Computed values

hexagonal Sc6 Te2 Zn1 (P-62m), Ti_Sc center (12-fold site), sublattice concentration 1/18
functional: r²SCAN
substitutional energy: 0.4 eV

tetragonal Ir1 Rh2 Ti3 (P4/mmm), Nb_Ti center (next to 8 Rh and 4 Ti), sublattice concentration 1/12
functional: r²SCAN
substitutional energy: 0.8 eV

orthorhombic perovskite lanthanum yttrium oxide, Pb_Y center, sublattice concentration 1/8
functional: TM
remark: doubtful: it includes the strain energy of another functional's geometry
substitutional energy: 7.2 eV

cubic Al3 B6 Co20 (Fm-3m), Br_B center, sublattice concentration 1/6
functional: r²SCAN
substitutional energy: 4.8 eV

hexagonal Mo1 Ni5 (P-62m), vanadium at the molybdenum position, sublattice concentration 1/6
functional: GGA-PBEsol
substitutional energy: -0.6 eV

cubic Co2 Fe1 Si1 (Fm-3m), As_Fe center, sublattice concentration 1/8
functional: r²SCAN
substitutional energy: 2.1 eV

BaGaGe (P63/mmc), La substituting for Ba (site 2 of 2), 1 in 12
functional: r2SCAN+SOC
remark: doubtful: it includes the strain energy of another functional's geometry
substitutional energy: -0.4 eV

In3PAsSb (Pm), Si substituting for As (site 1 of 2), 1 in 4
functional: PET-OMat-S+D3(BJ) (machine-learned potential)
substitutional energy: 1.2 eV

rhombohedral In2 N7 Sc3 Y2 (R3m), As_N center (site 3 of 7), sublattice concentration 1/21
functional: GGA-PBEsol
remark: doubtful: it relaxed to a cell whose proportions differ from the given one's by over 8%
substitutional energy: 3.5 eV

trigonal Sn7 Ti10 (P-31m), Mo_Ti center (14-fold site), sublattice concentration 1/20
functional: r²SCAN
substitutional energy: 0.7 eV

rhombohedral As3 Se2 (R-3m), Pb_As center (3-fold site), sublattice concentration 1/21
functional: r2SCAN+rVV10
substitutional energy: -0.5 eV

tetragonal Cu8 Rh1 (I4/mmm), Ag_Cu center (next to 10 Cu and 2 Rh), sublattice concentration 1/24
functional: HSE
substitutional energy: 0.4 eV

Pd3InAs (P1), Ge substituting for In (site 1 of 2), 1 in 6
functional: GGA-PBEsol
substitutional energy: 0.1 eV

monoclinic Ge1 O6 Ti2 (C2/c), Ga_Ge center, sublattice concentration 1/4
functional: r²SCAN
remark: doubtful: it includes the strain energy of another functional's geometry
substitutional energy: 2.2 eV

triclinic In2 P1 Sb1 (P1), S_Sb center (site 2 of 2), sublattice concentration 1/9
functional: HSE
remark: doubtful
substitutional energy: 0.1 eV

In3Ga2AlAs6 (P1), S substituting for As (site 1 of 3), 1 in 18
functional: vdW-DF3-opt2
remark: doubtful: it includes the strain energy of another functional's geometry
substitutional energy: -0.3 eV

monoclinic tritin tetroxide (P21/c), Ta_Sn center (3-fold site), sublattice concentration 1/12
functional: HSE
remark: doubtful: it includes the strain energy of another functional's geometry
substitutional energy: 0.5 eV

K3HfTa2O9 (P-3m1), Ru substituting for Ta, 1 in 6
functional: PET-OMAD-S (machine-learned potential)
substitutional energy: 6.0 eV

trigonal Co7 Cu1 Ta3 Ti1 (P3m1), Ir_Co center (next to 6 Co), sublattice concentration 1/21
functional: r2SCAN+rVV10
remark: doubtful: it includes the strain energy of another functional's geometry
substitutional energy: -0.7 eV

monoclinic As7 Br1 Cu1 P1 S7 (P21/c), Se_Br center, sublattice concentration 1/4
functional: HSE06+D3(BJ)
substitutional energy: 2.0 eV

Ca6Mg2O (Fm-3m), N substituting for O, 1 in 4
functional: r2SCAN+rVV10
substitutional energy: 3.0 eV

cubic Al7 Au1 (Fm-3m), In_Al center (next to 12 Al), sublattice concentration 1/56
functional: SevenNet-0 (machine-learned potential)
substitutional energy: 0.8 eV

TiCl2 (Fmm2), Nb substituting for Ti, 1 in 12
functional: DFT-LDA
remark: doubtful: it includes the strain energy of another functional's geometry
substitutional energy: 2.0 eV

triclinic S1 Sc4 Te5 (P-1), As_Te center (site 1 of 3), sublattice concentration 1/15
functional: WC
remark: doubtful: it includes the strain energy of another functional's geometry
substitutional energy: 0.7 eV